compound	space group	case	method	formation energy [eV]
AgCuZnSiTe4	I-4	neutral Zn-site vacancy, Zn-rich regime	r2SCAN+rVV10	1.05
GeSiTe3	P21/c	neutral Te vacancy, Te-rich	r²SCAN	1.18
Mg2CdTe3	P3m1	neutral Cd vacancy, Cd-rich	r2SCAN+rVV10	3.22
NaNdW2O8	I-4	neutral W-site vacancy, W-rich regime	r²SCAN	12.57
CuPt-ordered GaAs0.5P0.5	-	neutral Ga-site vacancy, Ga-rich regime	r²SCAN	3.89
Sr3CrN3	P63/m	neutral N-site vacancy, N-rich regime	r²SCAN	3.13
Zr3Ru4Ga	P4/mmm	neutral Ru vacancy, Ru-rich	r²SCAN	1.56
AgCuS	Cmcm	neutral Cu-site vacancy, Cu-rich regime	r²SCAN	-0.12
Ca2Al2O5	Ima2	neutral O-site vacancy, O-rich regime	r²SCAN	6.32
CsTmCdTe3	Cmcm	neutral Te-site vacancy, Te-rich regime	r2SCAN+rVV10	2.33
Li2PdO2	Immm	neutral O vacancy, O-rich	r²SCAN	3.35
B4 MgSe	-	neutral Mg-site vacancy, Mg-rich regime	r2SCAN+rVV10	5.76